- Fe₂Co₃Ni₃ intermetallic [P4̄m2], copper atom occupying an iron lattice site (CuFe) (next to 8 Co and 4 Ni), 1 in 8: PET-OMat-S (machine-learned potential) substitution energy 0.6 eV